Calculated properties

We ran r2SCAN+rVV10 on Sn2CuAg2 (I4mm, #107) and found that its heat of formation is 0.12 eV atom⁻¹. We ran N12-SX on In3Ga3P2As4 (P3m1) (+2.4% biaxial strain in the (11-20) plane) and found that its calculated bandgap energy is 0.52 eV. We ran PBEsol+DMFT on MnCu5As (P4/mmm) and found that its largest paramagnetic-state d-shell local moment at long times is 3.633 μB and its maximum instantaneous local moment of a d shell is 3.739 μB. We ran SevenNet-0 (machine-learned potential) on SnSb3 (I4/mmm, #139) and found that its heat of formation is 0.02 eV atom⁻¹. When ZnAl2GeO6 (P-6m2) is calculated with r²SCAN, the calculated bandgap energy is 0.00 eV. When Ir2CoGe4 (C2/m, #12) is calculated with r²SCAN, the average volume per atom is 15.2 A^3/atom. We ran GGA-PBEsol on Al2SSe2 (I41md, #109) and found that its m_e* is 0.38 mₑ. When CaSr2BaS4 (Cmmm, #65) ((001) in-plane biaxial strain of -2%) is calculated with PBE0, the calculated bandgap energy is 3.87 eV. We ran r²SCAN on HfGe2SiO8 (Cmmm, #65) and found that its direction-averaged hole mass m_h (harmonic mean) is 1.710 mₑ. We ran PET-MAD-S 1.6 (machine-learned potential) on defect chalcopyrite Al2CdTe4 and found that its average volume per atom is 32.9 A^3/atom. When Mo3V (Fm-3m, #225) (P = 7.5 GPa) is calculated with DFT-LDA, the R at 589 nm is 62.07 %, the n(589 nm) is 4.014, the extinction coefficient κ (λ = 589 nm) is 4.146, the n(193 nm) is 0.739 and the extinction coefficient κ (λ = 193 nm) is 3.107. We ran LAK on Sn2Ni2Pd7Sb (P-3m1, #164) (P = 12 GPa) and found that its calculated bandgap energy is 0.00 eV. When CuZn7O8 (P4/mmm, #123) is calculated with GGA-PBEsol, the bulk modulus B_0 is 189 GPa. We ran r2SCAN+D3(BJ) on GaSb3S3Te3 (Pm, #6) (ε_[010] = -1%, uniaxial) and found that its lattice parameter along the a axis is 6.984 Å, its lattice parameter b is 3.898 Å, its unit cell dimension c is 10.34 Å, its ρ_calc is 5.541 g cm⁻³, its mean distance to the closest neighbouring atom is 2.683 Å and its distance from tellurium to the closest atom in its first coordination shell is 2.674 Å. We ran r²SCAN on Ti3Ag (Pm-3m) and found that its heat of formation is 0.12 eV atom⁻¹. We ran r2SCAN-L on Ge2Si (I4/mmm) (started as I4/mmm) and found that its heat of formation is 0.55 eV atom⁻¹.